With GGA-PBEsol, we obtain for BST50 in Amm2 (biaxial ε_∥ = +1%, (001) plane) a maximum distance from Sr to its first-shell neighbors of 2.892 Å and a strain perpendicular to the (001) plane of -0.557 %. Calculations on Ba2SrTi3O9 in Pmm2 (-3.6% uniaxial strain along [001]) with GGA-PBE yield a maximum distance from Sr to its first-shell neighbors of 3.444 Å and a mean strain normal to the load axis of 0.826 %.